DFT results

When tetragonal ordered SrHf0.5Zr0.5O3 (I4/m) is calculated with r2SCAN, the volume is 13.8 Å³/atom.
When BaZnI (P-3m1) is calculated with r2SCAN+rVV10, the energy width ΔE of the transparent range above the lowest plasmon resonance is 0.00 eV, the width of the hyperbolic energy window is 0.59 eV, the CIE 1976 a,b chroma is 32, the CIE 1976 lightness (L*) is 61, the a* is 10 and the b* component in CIE L*a*b* color space is 31.
We ran HSE06 on tetragonal KMgAs (P4/nmm) and found that its net magnetic moment μ is 0.00 μB/atom.
When orthorhombic K2BeZnP2 (Pmmn) is calculated with HSE06, the volume is 22.7 Å³/atom.
We ran a learned potential, quasi-harmonic to first order, on a structure that the potential relaxed and DFT didn't on Tm4PdCuHg2 (P4/mmm) and found that its MLIP-predicted c-axis CTE at 300 K is 14.2 10⁻⁶/K.
When Li15Cu8Ge6 (R-3m) (wavelength: 633, thickness: 10) is calculated with r2SCAN, from the optical spectrum, the free-carrier plasma energy is 4.95 eV.
When tetragonal CsPt4Si4 (I422) is calculated with r2SCAN, from the optical spectrum, the free-carrier plasma energy is 2.86 eV.
We ran a calculation of effective masses (r2SCAN on HSE06's structure, without spin-orbit coupling) on rhombohedral Cd2ScSbO6 (R3) and found that its avg. mh* is 4.83 mₑ, its DOS effective mass of electrons mde is 0.31 mₑ, its effective electron mass mn* in the direction of lowest mass is 0.32 mₑ, its electron effective mass in the heaviest direction is 0.32 mₑ, its energy separation to the next conduction band at the CBM is 2.94 eV and its hole DOS mass is 14.18 mₑ.